Calculated properties

crystal, space group, system, method, remark, result
monoclinic HfO2, P21/c, "La on Hf's site next to interstitial Cu, charge +1, spin 1/2, about C1 symmetry, nucleus: Hf with 7 O at 2.05 to 2.23 Å and 1 Cu at 2.56 Å, 2.56 Å from the atom with the most spin", DD-PBE0 on HSE06 geometries, -, net spin on the atom (in its Voronoi cell) -0.006 electrons
"aqueous conversion of [Ce(C3H2O4)2(OH)(H2O)2]²⁻ (distorted pentagonal bipyramidal, doublet, ligand bound by 4 carboxyl O) to [Ce(C3H2O4)2(OH)(H2O)3]²⁻ (dodecahedral, doublet, ligand bound by 4 carboxyl O)", -, "balanced by liquid water; ligand, in any protonation state: malonate", PBE0-D3(BJ)/SMD//B3LYP-D4 with no outer waters, not checked against measurements, standard Gibbs energy change at 25 °C 10.3 kJ/mol
a-In–Ga–Zn–O with cation ratio In:Ga:Zn = 1:2:1, -, "O atom (bonded to 1 In, 1 Ga and 2 Zn at 1.88 to 2.32 Å) (the lower in coupling of 2 such), defect-free, quenched sample 5", LAK on r²SCAN geometries, such values missed their lab check; a learned potential made the glass, quadrupole coupling C_Q of ¹⁷O -2.58 MHz
amorphous In-Zn oxide (In:Zn = 2:1), -, "In atom (bonded to 5 O and 1 H; to 6 O without the defect; 2.28 Å from the defect) at an O vacancy holding two H (charge 0; as two H on metals; the missing O was bonded to 4 In; nearest metals In at 1.7 Å, In at 2.4 Å, In at 2.4 Å, In at 2.8 Å and Zn at 3.7 Å)", r2SCAN meta-GGA, not checked against measurements; a learned potential made the glass; includes a lasting rearrangement of the glass; with the core hole its sign may differ, initial-state In 1s binding-energy shift (relative to its element's mean in the defect-free film) 0.29 eV; initial-state In 1s binding-energy shift (relative to the same atom without the defect) 0.49 eV
a-In–Ga–Zn–O with cation ratio In:Ga:Zn = 3:2:1, -, "O atom (bonded to 3 In at 2.06 to 2.26 Å), defect-free, quenched sample 8", r²SCAN with semicore states, "such values missed their lab check; a learned potential made the glass; the sign means little, as η is near 1", quadrupole coupling C_Q of ¹⁷O -5.14 MHz
"Pca2₁ HfO2:N (3.12% anion-site substitution, 1.56% of O sites vacant for charge compensation)", -, "(111) film at -2% biaxial strain, Hf32O61N2 cell, uniform polarization reversal with oxygen crossing the cation planes, through Pbcm", r²SCAN+rVV10, this method missed its lab check; real films switch at far lower fields, intrinsic coercive field from the path's steepest slope (forward) 19.4 MV/cm; intrinsic coercive field from the path's steepest slope (backward) 19.0 MV/cm
first intermediate in the aqueous cleavage of the Si-P bond of SiH2(OH)-PH2 (a cluster model of phosphorus-doped silicon) by OH⁻ with N(CH3)4⁺, -, "3 further explicit waters, etchant at 1 mol/L, its parts already together, associative path; at this point: adduct", ωB97M-V/SMD//B3LYP-D4, -, Si-P Wiberg bond order (bond to the leaving group) 0.65; intrinsic atomic orbital charge on the central Si 1.13 e; intrinsic atomic orbital charge on the leaving P -0.41 e
m-zirconium dioxide, -, "substitutional Ga on the Zr site next to substitutional Ga on the Zr site, in its lowest form at each charge", r2SCAN meta-GGA, not checked against measurements, relaxation volume (charge 0) -0.6 Å³; slope of the formation energy with tensile biaxial strain in the (001) plane (charge 0) 177 meV/%; slope of the formation energy with tensile strain under uniaxial stress along [100] (charge 0) 31 meV/%
diamond cubic silicon, -, "substitutional N atom next to a substitutional Au atom, net spin 2 μB at charge 0 and 1 μB at charge -1", HSE06 + one-dimensional multiphonon theory, "the spin is unsure; from an extrapolated curve; other routes probably dominate; such values missed their lab check badly, and real capture can be far faster", direct multiphonon capture cross-section at 300 K (hole capture at charge -1) 1.1e-20 cm²; direct multiphonon capture cross-section at 150 K (hole capture at charge -1) 2.9e-24 cm²; direct multiphonon capture cross-section at 450 K (hole capture at charge -1) 7.4e-19 cm²; direct multiphonon capture coefficient at 300 K (hole capture at charge -1) 1.8e-13 cm³/s; activation energy of the capture cross-section near 300 K (hole capture at charge -1) 0.29 eV
wet chemical oxidation of the In-P bond in InP (cluster model In(OH)2(H2O)-PH2) by aqueous H2O2, -, "no further explicit waters, etchant at 1 mol/L, multistep oxidation", DLPNO-CCSD(T)/CBS//B3LYP-D4 plus ωB97M-V/SMD solvation, this method missed its lab check; includes the metal's uptake of water; the metal may hold too few waters, Gibbs energy of the product complex relative to the separated reactants (25 °C) -330.5 kJ/mol
reaction Co(iPr-amd)2(g) + 2 SiH2Cl2(g) → CoSi2(s) + 2 CH3CH(CH3)NCCH2(g) + 2 CH3CN(g) + C2H4(g) + 3 H2(g) + 4 HCl(g), -, "iPr-amd: N,N'-diisopropylacetamidinate", r²SCAN+rVV10//rev-vdW-DF2, "this method missed its lab check, putting depositions too far uphill", electronic reaction energy 9.20 eV; reaction free energy with each gas at 1 bar (200 °C) 1.69 eV; reaction free energy with each gas at 1 bar (300 °C) 0.35 eV; reaction free energy with each gas at 1 bar (400 °C) -0.98 eV
a-In–Ga–Zn–O with cation ratio In:Ga:Zn = 1:1:2, -, "Zn atom (bonded to 3 O; to 4 O without the defect; 1.60 Å from the defect) at an O vacancy (charge 0; the missing O was bonded to 1 Ga and 2 Zn; nearest metals Zn at 1.6 Å, Ga at 1.6 Å, Zn at 2.1 Å, Zn at 3.3 Å and Ga at 3.3 Å)", r2SCAN meta-GGA, not checked against measurements; a learned potential made the glass; includes a lasting rearrangement of the glass; with the core hole its sign may differ, initial-state Zn 1s binding-energy shift (relative to its element's mean in the defect-free film) 0.49 eV; initial-state Zn 1s binding-energy shift (relative to the same atom without the defect) 0.94 eV